Q: What does HISS give for the As$_{\mathrm{Sb}}$ defect (site 1 of 3) in ordered In$_{0.5}$Al$_{0.5}$P$_{0.25}$Sb$_{0.75}$ [P1] (on 1 of 12 sublattice sites)?
A: The calculated max. energy gap near E$_F$ is 1.147 eV and the calculated energy gap between occupied and unoccupied states is 1.147 eV.